Simulation summary

MACE-MPA-0 (machine-learned potential) run on ordered CdS₀.₇₅Se₀.₂₅ (I4/mmm), +2% uniaxial strain along [100], other dimensions held finished: energy relative to the unstrained structure = 2.763 meV per atom, uniaxial stress (tension positive) = 1.963 GPa
r2SCAN run on ZnGa₂STe₂Se (P1), +1.6% biaxial strain in the (100) plane, other dimensions held finished: energy relative to the unstrained structure = 4.028 meV per atom, average in-plane stress (tensile positive) = 1.456 GPa
PET-OMat-S+D3(BJ) (machine-learned potential) run on 1T-HfS₂, +0.5% biaxial strain in the (0001) plane finished: energy relative to the unstrained structure = 0.546 meV per atom, average in-plane stress (tensile positive) = 0.804 GPa
r²SCAN+D4 run on tetradymite-type Bi₂Te₂Se, +3.6% shear strain between [11-20] and [1-100] finished: energy relative to the unstrained structure = 3.682 meV per atom, shearing stress = 0.984 GPa
AM05 run on tetragonal SiS₂ (I4̄2d), +1.5% uniaxial strain along [110] finished: energy relative to the unstrained structure = 0.395 meV per atom, uniaxial stress (tension positive) = 0.380 GPa
SCAN+rVV10 run on half-Heusler ZrRhSb, +1.5% biaxial strain in the (110) plane finished: energy relative to the unstrained structure = 7.689 meV per atom, average in-plane stress (tensile positive) = 4.046 GPa
LDA+U run on Mg₄ZnS₃Se₂ (R3m), +0.5% biaxial strain in the (0001) plane finished: energy relative to the unstrained structure = 0.359 meV per atom, average in-plane stress (tensile positive) = 0.541 GPa
SevenNet-0 (machine-learned potential) run on Sr₂MnO₃ (Immm), +1% uniaxial strain along [010], other dimensions held finished: energy relative to the unstrained structure = 0.738 meV per atom, uniaxial stress (tension positive) = 1.480 GPa
PBEsol run on ordered Cd₀.₂Zn₀.₈O (R3m), +1% biaxial strain in the (0001) plane finished: energy relative to the unstrained structure = 1.538 meV per atom, average in-plane stress (tensile positive) = 1.958 GPa
PET-OMat-S (machine-learned potential) run on wurtzite-kesterite Cu₂ZnSiS₄, -2% uniaxial strain along [100] finished: energy relative to the unstrained structure = 3.257 meV per atom, uniaxial stress (tension positive) = -2.827 GPa
TPSS run on ScGa₂AlN₄ (Cmmm), +1% biaxial strain in the (010) plane finished: energy relative to the unstrained structure = 1.858 meV per atom, average in-plane stress (tensile positive) = 3.268 GPa
PBEsol+D3 run on cubic ZnS, +0.5% biaxial strain in the (111) plane finished: energy relative to the unstrained structure = 0.311 meV per atom, average in-plane stress (tensile positive) = 0.843 GPa
GFN1-xTB (tight binding) run on InGa₃P₃As (Amm2), -0.5% uniaxial strain along [001] finished: energy relative to the unstrained structure = 0.116 meV per atom, uniaxial stress (tension positive) = -0.310 GPa
PET-MAD-S 1.6 (machine-learned potential) run on ZnTe (P6₄22), +1.5% uniaxial strain along [0001] finished: energy relative to the unstrained structure = 1.309 meV per atom, uniaxial stress (tension positive) = 1.100 GPa
LDA run on Ag₂In₂SeS₃ (C2), +1.5% biaxial strain in the (001) plane finished: energy relative to the unstrained structure = 2.201 meV per atom, average in-plane stress (tensile positive) = 0.980 GPa
GAM run on BaS2 (Immm), +3.6% biaxial strain in the (010) plane, other dimensions held finished: energy relative to the unstrained structure = 16.58 meV per atom, average in-plane stress (tensile positive) = 2.220 GPa
r2SCAN run on GaAl₂As₂Sb (Imm2), +2.4% biaxial strain in the (010) plane finished: energy relative to the unstrained structure = 12.59 meV per atom, average in-plane stress (tensile positive) = 3.313 GPa
PBEsol run on InGa₂P₃ (P3m1), -1.6% biaxial strain in the (0001) plane finished: energy relative to the unstrained structure = 6.453 meV per atom, average in-plane stress (tensile positive) = -2.823 GPa
r2SCAN run on Ag₂CdZrS₄ (I4̄2m), -1% biaxial strain in the (100) plane finished: energy relative to the unstrained structure = 0.546 meV per atom, average in-plane stress (tensile positive) = -0.360 GPa
r2SCAN run on Pb₂Sn₂SeTe₃ (R3m), -0.5% biaxial strain in the (0001) plane finished: energy relative to the unstrained structure = 0.131 meV per atom, average in-plane stress (tensile positive) = -0.207 GPa
r2SCAN run on Zn₃In₂O₆ (R3m), -1.5% biaxial strain in the (0001) plane finished: energy relative to the unstrained structure = 5.722 meV per atom, average in-plane stress (tensile positive) = -4.939 GPa
SevenNet-l3i5 (machine-learned potential) run on Cu2HgSiSeS2Te (Cm), -1.5% uniaxial strain along [100], other dimensions held finished: energy relative to the unstrained structure = 1.700 meV per atom, uniaxial stress (tension positive) = -1.601 GPa
PBEsol run on AlB₄N₅ (I4̄m2), -2% uniaxial strain along [110] finished: energy relative to the unstrained structure = 4.326 meV per atom, uniaxial stress (tension positive) = -9.984 GPa
MS-PBEl run on GaAl2N3 (P3m1), -1% biaxial strain in the (0001) plane finished: energy relative to the unstrained structure = 3.765 meV per atom, average in-plane stress (tensile positive) = -5.075 GPa
PET-MAD-S 1.6 (machine-learned potential) run on ordered In₀.₅Al₀.₅Sb (P3m1), +1.5% biaxial strain in the (11-20) plane finished: energy relative to the unstrained structure = 3.909 meV per atom, average in-plane stress (tensile positive) = 1.302 GPa
PBEsol run on antifluorite Mg₂Si, -1% uniaxial strain along [111] finished: energy relative to the unstrained structure = 0.745 meV per atom, uniaxial stress (tension positive) = -1.122 GPa
GFN1-xTB (tight binding) run on ordered In₀.₅Ga₀.₅N (R3m), +1% biaxial strain in the (0001) plane finished: energy relative to the unstrained structure = 1.535 meV per atom, average in-plane stress (tensile positive) = 1.594 GPa
LDA run on CdHgZn₂Te₄ (Cm), +1% uniaxial strain along [100] finished: energy relative to the unstrained structure = 0.625 meV per atom, uniaxial stress (tension positive) = 0.655 GPa
BEEF-vdW run on ordered In₀.₅Ga₀.₅Te (I4/mcm), -1.5% uniaxial strain along [100], other dimensions held finished: energy relative to the unstrained structure = 0.895 meV per atom, uniaxial stress (tension positive) = -0.487 GPa
r²SCAN+SOC run on In₂Al₂NP₃ (Pmm2), +3% uniaxial strain along [010] finished: energy relative to the unstrained structure = 7.269 meV per atom, uniaxial stress (tension positive) = 3.825 GPa
GFN1-xTB (tight binding) run on In3Al2P4Sb (R3m), +4.5% biaxial strain in the (0001) plane, other dimensions held finished: energy relative to the unstrained structure = 40.49 meV per atom, average in-plane stress (tensile positive) = 5.283 GPa
rVV10 run on W₃MoS₃Se₅ (P3m1), -2% biaxial strain in the (0001) plane finished: energy relative to the unstrained structure = 11.99 meV per atom, average in-plane stress (tensile positive) = -4.889 GPa